Computed values

Os$_2$S$_5$ (#12) was studied in MACE-MPA-0 (machine-learned potential), where its volume equals 20.4 Å³/atom.
Within HSE06 hybrid DFT, ordered Sr$_{0.5}$Ca$_{1.5}$As (#71) is found to have a volume of 29.3 Å³/atom.